Calculated properties

According to r2SCAN, hexagonal GaMo2V3C4 [P6_3/mmc, no. 194] has an E_f of -0.33 eV/atom.

At the PBE level, orthorhombic Rh3La4As2Te2 [Imm2, no. 44] shows a crystal density of 7.64 g/cm^3, an energy above the lowest-energy combination of other phases of -30 meV per atom, an energy of cohesion of 5.34 eV/atom and an electronic DOS g(EF) of 0.34 per eV per atom.